First-principles data

K4CdBi2 (#166); PET-MAD-S 1.6 (machine-learned potential); softest optical mode frequency at q = 0 (negative if unstable) 17.17 cm^-1
TaNi6Cu5 (P2/m); SevenNet-l3i5 (machine-learned potential); softest optical mode frequency at q = 0 (negative if unstable) 83.43 cm^-1
Ba2MgAu6Si (#166); DFT (PBEsol); softest optical mode frequency at q = 0 (negative if unstable) 27.45 cm^-1
PtSiS (#29); DFT (PBEsol); softest optical mode frequency at q = 0 (negative if unstable) 117.1 cm^-1; mean high-frequency relative permittivity 15.07; directionally averaged long-wavelength refractive index 3.883
NbVCo2 (#123); DFT (PBEsol); softest optical mode frequency at q = 0 (negative if unstable) 135.2 cm^-1
Ba2Ga3Si (#187); SevenNet-l3i5 (machine-learned potential); softest optical mode frequency at q = 0 (negative if unstable) -40.12 cm^-1
Sr4PbS5 (#87); DFT (PBEsol); softest optical mode frequency at q = 0 (negative if unstable) 51.52 cm^-1; mean high-frequency relative permittivity 6.177; directionally averaged long-wavelength refractive index 2.485; double refraction (ne − no) 0.260
NbNi2 (#139); DFT (PBEsol); softest optical mode frequency at q = 0 (negative if unstable) 189.5 cm^-1
Ag7Cu3 (#123); DFT (PBEsol); softest optical mode frequency at q = 0 (negative if unstable) 43.15 cm^-1
Zr3Ni2Si4 (#12); SevenNet-l3i5 (machine-learned potential); softest optical mode frequency at q = 0 (negative if unstable) 84.40 cm^-1
MgFe2 (#194); PET-OMat-S (machine-learned potential); softest optical mode frequency at q = 0 (negative if unstable) 111.1 cm^-1
Ca4Ag2ZnGa (R-3m); DFT (PBEsol); softest optical mode frequency at q = 0 (negative if unstable) 58.95 cm^-1